Calculated properties

Calculations on Ga2Al5As4Sb3 in R3m, rhombohedral with N12 yield a bulk elastic modulus of 62 GPa.
Calculations on Y2HfN in Immm, orthorhombic with DFT-PBEsol yield a bulk elastic modulus of 86 GPa.
With SOGGA, we obtain for CsRb2LuI6 in R3, rhombohedral a bulk elastic modulus of 9 GPa.
Calculations on TaRhIrAl in Pmmm, orthorhombic with DFT-PBEsol yield a bulk elastic modulus of 251 GPa.
Calculations on TiWSi4 in F222, orthorhombic with PET-OMat-S (machine-learned potential) yield a bulk elastic modulus of 179 GPa.
With PET-MAD-S 1.6 (machine-learned potential), we obtain for Ga2Al2AsSb3 in P3m1 a bulk elastic modulus of 53 GPa.
Calculations on Nb3Ni2 in I4/mmm with hybrid DFT (HSE06) yield a bulk elastic modulus of 196 GPa.
Calculations on SnCd2SSe2 in P3m1 with PET-MAD-S 1.6 (machine-learned potential) yield a bulk elastic modulus of 63 GPa.